CsCl-type ZnGd by r2SCAN (remark: metallic, and in good metals electrons carry most of the heat) => K/μ 1.91, longitudinal wave speed cL 3.61 km/s, transverse acoustic velocity 2.00 km/s, mean sound speed 2.23 km/s, Debye temperature 234 K, minimal lattice thermal conductivity (k_min) 0.52 W m-1 K-1 [observed: Debye temperature 108 K (CsCl type, 298 K, diffraction, X-ray Debye-Waller factors)]
NiCrY₂Si₂C [Cm] by r2SCAN (remark: metallic, and in good metals electrons carry most of the heat) => K/μ 1.54, longitudinal wave speed cL 6.61 km/s, transverse acoustic velocity 3.90 km/s, mean sound speed 4.32 km/s, Debye temperature 511 K, minimal lattice thermal conductivity (k_min) 1.3 W m-1 K-1
CaScAu₂ intermetallic [P4/mmm] by r2SCAN (remark: metallic, and in good metals electrons carry most of the heat) => K/μ 2.73, longitudinal wave speed cL 3.52 km/s, transverse acoustic velocity 1.75 km/s, mean sound speed 1.96 km/s, Debye temperature 210 K, minimal lattice thermal conductivity (k_min) 0.51 W m-1 K-1
Tl3CoCl5 [I4/mcm] by r2SCAN+U+rVV10 => K/μ 2.27, longitudinal wave speed cL 2.59 km/s, transverse acoustic velocity 1.37 km/s, mean sound speed 1.53 km/s, Debye temperature 151 K, minimal lattice thermal conductivity (k_min) 0.33 W m-1 K-1
MgPd₄Ga₂Al intermetallic [R3̄m] by r2SCAN (remark: metallic, and in good metals electrons carry most of the heat) => K/μ 3.16, longitudinal wave speed cL 4.82 km/s, transverse acoustic velocity 2.27 km/s, mean sound speed 2.56 km/s, Debye temperature 311 K, minimal lattice thermal conductivity (k_min) 0.87 W m-1 K-1
TiNbWZn [P4mm] by r2SCAN (remark: metallic, and in good metals electrons carry most of the heat) => K/μ 3.72, longitudinal wave speed cL 4.75 km/s, transverse acoustic velocity 2.11 km/s, mean sound speed 2.38 km/s, Debye temperature 281 K, minimal lattice thermal conductivity (k_min) 0.78 W m-1 K-1
Zr₄GeAs₇ [Pm] by r2SCAN (remark: metallic, and in good metals electrons carry most of the heat) => K/μ 1.51, longitudinal wave speed cL 5.62 km/s, transverse acoustic velocity 3.33 km/s, mean sound speed 3.69 km/s, Debye temperature 411 K, minimal lattice thermal conductivity (k_min) 0.96 W m-1 K-1
cubic ruthenium ditelluride by r2SCAN => K/μ 1.41, longitudinal wave speed cL 5.14 km/s, transverse acoustic velocity 3.10 km/s, mean sound speed 3.43 km/s, Debye temperature 363 K, minimal lattice thermal conductivity (k_min) 0.80 W m-1 K-1
Gd3Au3Sb4 [I-43d] by r2SCAN+rVV10 => K/μ 1.97, longitudinal wave speed cL 3.75 km/s, transverse acoustic velocity 2.07 km/s, mean sound speed 2.30 km/s, Debye temperature 237 K, minimal lattice thermal conductivity (k_min) 0.52 W m-1 K-1
Co₃Ge (cobalt germanide) [Fm3̄m] by r2SCAN (remark: metallic, and in good metals electrons carry most of the heat) => K/μ 2.44, longitudinal wave speed cL 5.79 km/s, transverse acoustic velocity 2.98 km/s, mean sound speed 3.34 km/s, Debye temperature 443 K, minimal lattice thermal conductivity (k_min) 1.3 W m-1 K-1
La₂Ni₄PtGe₃ (lanthanum nickel platinum germanide) [P4̄m2] by r2SCAN (remark: metallic, and in good metals electrons carry most of the heat) => K/μ 3.63, longitudinal wave speed cL 4.41 km/s, transverse acoustic velocity 1.98 km/s, mean sound speed 2.23 km/s, Debye temperature 258 K, minimal lattice thermal conductivity (k_min) 0.70 W m-1 K-1
GaAgGeSe₄ [I4̄] by r2SCAN+rVV10 => K/μ 2.02, longitudinal wave speed cL 3.48 km/s, transverse acoustic velocity 1.90 km/s, mean sound speed 2.12 km/s, Debye temperature 216 K, minimal lattice thermal conductivity (k_min) 0.48 W m-1 K-1
La5PtGe2 [Pbam] by r2SCAN (remark: metallic, and in good metals electrons carry most of the heat) => K/μ 2.05, longitudinal wave speed cL 3.53 km/s, transverse acoustic velocity 1.92 km/s, mean sound speed 2.14 km/s, Debye temperature 206 K, minimal lattice thermal conductivity (k_min) 0.43 W m-1 K-1
SrCoRhSi₂ (strontium cobalt rhodium silicide) [I4̄m2] by r2SCAN (remark: metallic, and in good metals electrons carry most of the heat) => K/μ 1.25, longitudinal wave speed cL 5.45 km/s, transverse acoustic velocity 3.39 km/s, mean sound speed 3.74 km/s, Debye temperature 431 K, minimal lattice thermal conductivity (k_min) 1.0 W m-1 K-1
GeIrS₄ [C2/m] by r2SCAN+rVV10 (remark: metallic, and in good metals electrons carry most of the heat) => K/μ 2.56, longitudinal wave speed cL 3.75 km/s, transverse acoustic velocity 1.90 km/s, mean sound speed 2.13 km/s, Debye temperature 238 K, minimal lattice thermal conductivity (k_min) 0.59 W m-1 K-1
lithium manganese oxide [C2/m] by r2SCAN+U => K/μ 1.98, longitudinal wave speed cL 7.21 km/s, transverse acoustic velocity 3.96 km/s, mean sound speed 4.41 km/s, Debye temperature 608 K, minimal lattice thermal conductivity (k_min) 1.8 W m-1 K-1
Ag₄In₃Sn intermetallic [Pmm2] by r2SCAN (remark: metallic, and in good metals electrons carry most of the heat) => K/μ 4.19, longitudinal wave speed cL 3.15 km/s, transverse acoustic velocity 1.34 km/s, mean sound speed 1.52 km/s, Debye temperature 163 K, minimal lattice thermal conductivity (k_min) 0.42 W m-1 K-1
Ba₂Sn₃O₈ (barium tin oxide) [C2/m] by r2SCAN => K/μ 2.86, longitudinal wave speed cL 5.11 km/s, transverse acoustic velocity 2.49 km/s, mean sound speed 2.80 km/s, Debye temperature 329 K, minimal lattice thermal conductivity (k_min) 0.88 W m-1 K-1
B-type gadolinium pyrosilicate by r2SCAN => K/μ 2.64, longitudinal wave speed cL 5.89 km/s, transverse acoustic velocity 2.95 km/s, mean sound speed 3.31 km/s, Debye temperature 427 K, minimal lattice thermal conductivity (k_min) 1.2 W m-1 K-1
Ca₂LaGa₆ intermetallic [P6/mmm] by r2SCAN (remark: metallic, and in good metals electrons carry most of the heat) => K/μ 1.28, longitudinal wave speed cL 4.89 km/s, transverse acoustic velocity 3.02 km/s, mean sound speed 3.34 km/s, Debye temperature 348 K, minimal lattice thermal conductivity (k_min) 0.75 W m-1 K-1
Zr6CBi [R-3] by r2SCAN (remark: metallic, and in good metals electrons carry most of the heat) => K/μ 1.93, longitudinal wave speed cL 4.97 km/s, transverse acoustic velocity 2.75 km/s, mean sound speed 3.07 km/s, Debye temperature 329 K, minimal lattice thermal conductivity (k_min) 0.76 W m-1 K-1
CoS2 [Pa-3] by r2SCAN => K/μ 1.77, longitudinal wave speed cL 6.49 km/s, transverse acoustic velocity 3.69 km/s, mean sound speed 4.10 km/s, Debye temperature 505 K, minimal lattice thermal conductivity (k_min) 1.3 W m-1 K-1
MgZn2S3 [Cmc21] by r2SCAN => K/μ 2.49, longitudinal wave speed cL 5.70 km/s, transverse acoustic velocity 2.92 km/s, mean sound speed 3.27 km/s, Debye temperature 355 K, minimal lattice thermal conductivity (k_min) 0.85 W m-1 K-1
Nb2WRh [P4/mmm] by r2SCAN (remark: metallic, and in good metals electrons carry most of the heat) => K/μ 3.19, longitudinal wave speed cL 5.29 km/s, transverse acoustic velocity 2.49 km/s, mean sound speed 2.80 km/s, Debye temperature 328 K, minimal lattice thermal conductivity (k_min) 0.88 W m-1 K-1
Sr3PdZn [P21/m] by r2SCAN (remark: metallic, and in good metals electrons carry most of the heat) => K/μ 2.25, longitudinal wave speed cL 2.89 km/s, transverse acoustic velocity 1.53 km/s, mean sound speed 1.71 km/s, Debye temperature 155 K, minimal lattice thermal conductivity (k_min) 0.31 W m-1 K-1
BiY₄AsTe₂ [P2/m] by r2SCAN+rVV10 (remark: metallic, and in good metals electrons carry most of the heat) => K/μ 1.67, longitudinal wave speed cL 4.33 km/s, transverse acoustic velocity 2.50 km/s, mean sound speed 2.77 km/s, Debye temperature 271 K, minimal lattice thermal conductivity (k_min) 0.56 W m-1 K-1
Pd₃Pt₁₂Zn intermetallic [P4/mmm] by r2SCAN (remark: metallic, and in good metals electrons carry most of the heat) => K/μ 3.67, longitudinal wave speed cL 4.22 km/s, transverse acoustic velocity 1.89 km/s, mean sound speed 2.13 km/s, Debye temperature 257 K, minimal lattice thermal conductivity (k_min) 0.73 W m-1 K-1
CoIr intermetallic [C2/m] by r2SCAN (remark: metallic, and in good metals electrons carry most of the heat) => K/μ 2.01, longitudinal wave speed cL 5.20 km/s, transverse acoustic velocity 2.85 km/s, mean sound speed 3.17 km/s, Debye temperature 404 K, minimal lattice thermal conductivity (k_min) 1.1 W m-1 K-1
ordered Sr₀.₅Ca₀.₅O₂ [C2/m] by r2SCAN => K/μ 2.15, longitudinal wave speed cL 5.74 km/s, transverse acoustic velocity 3.07 km/s, mean sound speed 3.43 km/s, Debye temperature 427 K, minimal lattice thermal conductivity (k_min) 1.2 W m-1 K-1
Gd₆IrO₁₂ (gadolinium iridium oxide) [R3̄] by r2SCAN => K/μ 2.22, longitudinal wave speed cL 5.36 km/s, transverse acoustic velocity 2.84 km/s, mean sound speed 3.18 km/s, Debye temperature 392 K, minimal lattice thermal conductivity (k_min) 1.1 W m-1 K-1
CrSrP₂O₇ [P2₁/c] by r2SCAN+U => K/μ 1.83, longitudinal wave speed cL 5.67 km/s, transverse acoustic velocity 3.18 km/s, mean sound speed 3.54 km/s, Debye temperature 450 K, minimal lattice thermal conductivity (k_min) 1.2 W m-1 K-1
Ba₃Pd₄Sn₄ intermetallic [Immm] by r2SCAN (remark: metallic, and in good metals electrons carry most of the heat) => K/μ 3.24, longitudinal wave speed cL 3.41 km/s, transverse acoustic velocity 1.60 km/s, mean sound speed 1.80 km/s, Debye temperature 177 K, minimal lattice thermal conductivity (k_min) 0.40 W m-1 K-1